First-principles data

1. Ba5AuAg4(110) slab in P4/mmm, 5.6 Å film: HSE06 (remark: doubtful) density of states within about 0.2 eV of the Fermi level 0.731 states/eV per atom